Calculated properties

Within DFT (r2SCAN), SrRhOsO6 (P312) is found to have a conduction-band density-of-states effective mass of 3.4 m_e, a NC (300 K) of 1.6e+20 cm⁻³, an energy distance to the next-lowest conduction band with the same spin orientation of 0.00 eV, a mh of 12 m_e, a mh* (DOS) of 13 m_e and a NV (300 K) of 1.2e+21 cm⁻³.
tetragonal La-Ni-Ag-Sn compound LaNiAgSn2 (P4/nmm) was studied in DFT (r2SCAN), where its bulk elastic modulus equals 89 GPa.
Within DFT (r2SCAN), Sc3CNS (P-3m1) is found to have a ⟨q_Bader⟩(Sc) of 1.78 e, a ⟨q_Bader⟩(C) of -2.03 e, a ⟨q_Bader⟩(N) of -1.94 e and a ⟨q_Bader⟩(S) of -1.36 e.
Within DFT (r2SCAN), trigonal cerium americium oxide Ce2AmO6 (P-3m1) is found to have an intraband plasma frequency of 1.34 eV, an rms band velocity at the Fermi level of 1.94 ×10⁵ m/s, a resistivity–mean free path product (ρλ) of 53.8 ×10⁻¹⁶ Ω m², a min. plasma freq. of 0.05 eV, a ħω_p (max) of 1.64 eV and a resistivity × MFP along the best axis of 35.9 ×10⁻¹⁶ Ω m².
monoclinic KBaSiO3(OH) (P21) was studied in DFT (r2SCAN), where its modulus of the barium nuclear quadrupole coupling e²Qq/h equals 68.3 MHz, its highest-frequency Ba NQR line equals 34.9 MHz, its electric field gradient (EFG) Vzz at hydrogen nuclei equals 2.54 ×10²¹ V/m², its H quadrupolar asymmetry parameter ηQ equals 0.08, its modulus of the hydrogen nuclear quadrupole coupling e²Qq/h equals 0.176 MHz and its highest-frequency H NQR line equals 0.135 MHz.
tetragonal BaSr2CaSb2O (I4mm) was studied in r2SCAN+rVV10, where its energy above the convex hull equals 80 meV/atom, its cohesive energy per atom equals 4.22 eV/atom, its crystal density equals 4.72 g/cm3 and its ΔHf (incl. SOC) equals -1.825 eV/atom.
cubic zinc gallium chromium selenide ZnGaCr4Se8 (F-43m) was studied in r2SCAN+SOC, where its local orbital moment on Cr for spin quantisation along the a axis equals -0.005 μ_B.
GeSb3Te6 (P21/m) was studied in hybrid DFT (HSE06), where its calculated band-gap energy (incl. SOC) equals 0.00 eV.
trigonal cesium iridium lead hydride CsIrPbH6 (P3m1) was studied in r2SCAN+SOC, where its valence-band spin splitting Δv equals 150 meV, its spin-splitting energy ΔE (CB) equals 70 meV and its k-linear conduction-band spin-splitting coefficient equals 0.58 eV Å.
orthorhombic Ti-Au-In compound Ti2AuIn (Pmmm) was studied in DFT (r2SCAN), where its modulus of the Ti atomic spin moment with SO coupling equals 0.84 μ_B.
Y2AgGa9 (P4/mmm) was studied in DFT (r2SCAN), where its reflectivity (450 nm) equals 75 %, its reflectivity (550 nm) equals 73 %, its reflectivity (633 nm) equals 72 % and its reflectivity (650 nm) equals 72 %.
Within DFT (r2SCAN), tetragonal zirconium cobalt germanide ZrCoGe2 (P4/nmm) is found to have a bulk elastic modulus of 118 GPa.
Within DFT (r2SCAN), monoclinic NiCoSb2S2 (P21) is found to have a Fermi-level density of states g(EF) in the presence of SOC of 0.18 per eV per atom.
monoclinic K2ErSbTe4 (P2/m) was studied in r2SCAN+rVV10, where its b-axis electron effective mass equals 0.15 m_e, its electron effective mass at 3° from the a axis equals 0.29 m_e and its electron effective mass along a direction 3° from the reciprocal axis c* equals 0.64 m_e.
Within DFT (r2SCAN), MgAl2Si6O16 (P1) is found to have an electric field gradient (EFG) Vzz at magnesium nuclei of 2.29 ×10²¹ V/m², a Mg quadrupolar asymmetry parameter ηQ of 0.91, a modulus of the magnesium nuclear quadrupole coupling e²Qq/h of 11.0 MHz and a highest-frequency Mg NQR line of 2.96 MHz.
Within r2SCAN+U, monoclinic strontium copper iridium oxide SrCuIrO5 (C2/c) is found to have an intraband plasma frequency of 0.21 eV, an rms band velocity at the Fermi level of 0.96 ×10⁵ m/s, a min. plasma freq. of 0.08 eV, a ħω_p (max) of 0.26 eV and a resistivity × MFP along the best axis of 754 ×10⁻¹⁶ Ω m².
Within r2SCAN+U+rVV10, triclinic potassium thallium iron bromide KTlFe2Br8 (P-1) is found to have a minimum Fe–Br interatomic distance of 2.35 Å, a minimum K–Br interatomic distance of 3.22 Å and a minimum Tl–Br interatomic distance of 3.25 Å.
Within r2SCAN+rVV10, triclinic CsSbH2Br8 (P-1) is found to have a centroid of the occupied H 1s PDOS (E_VBM = 0) of -5.04 eV, a number of 4p electrons per bromine atom in filled states of 5.3 and a centroid of the occupied Br 4p PDOS (E_VBM = 0) of -1.53 eV.
CuNi2TeO6 (P1) was studied in r2SCAN+U, where its heat of formation equals -1.14 eV/atom.
YScUO6 (P-31c) was studied in r2SCAN shifted to the HSE06 gap, where its threshold energy for direct absorption of 1 per micrometer equals 4.20 eV, its calculated absorption edge offset above Eg equals 0.29 eV, its threshold energy for direct absorption of 10 per micrometer equals 4.88 eV, its α_direct at λ = 589 nm equals 0.00 per μm and its ideal solar cell efficiency η (thickness L = 0.5 μm, direct absorption) equals 0.0 %.
Within DFT (r2SCAN), Ru-99 Mossbauer data on cubic Ti-Mn-Ru compound Ti2MnRu (Fm-3m) is found to have a chemical isomer shift of Ru relative to ruthenium metal of 0.16 mm/s and a Ru Mössbauer quadrupole coupling constant e²qQ of 0.00 mm/s.
Within DFT (r2SCAN), hexagonal lanthanum rhodium copper germanide La2RhCuGe2 (P-6m2) is found to have an interband part of Im ε(ω) at a photon energy of 3 eV of 11 and an interband part of Im ε(ω) at a photon energy of 5 eV of 8.2.
orthorhombic Mn-Ni-Al compound Mn2Ni5Al (Fmmm) was studied in DFT (r2SCAN), where its Bader volume averaged over Mn sites equals 10.7 Å^3, its Bader volume averaged over Ni sites equals 12.9 Å^3 and its Bader volume averaged over Al sites equals 5.9 Å^3.
Pt2Mo-type MoNi2 (Immm) was studied in DFT (r2SCAN), where its unscreened free-electron (Drude) plasma energy equals 5.43 eV, its lowest of the three principal unscreened plasma energies equals 4.08 eV, its lowest-energy plasmon equals 13.80 eV, its solar absorptivity of the opaque material equals 35 %, its daylight transmittance of a 10 nm film equals 10 % and its spectral width of the indefinite-permittivity range equals 0.00 eV.